Compound, Space group, Case, Method, Bulk modulus B_0 [GPa], experiment
Ge5Si3, P-4m2, -, MACE-MPA-0 (machine-learned potential), 79, -
uranium arsenide, "P63/mmc, hexagonal", hexagonal wurtzite as starting point, MACE-MPA-0 (machine-learned potential), 68, UAs (Fm-3m): bulk modulus = 90 GPa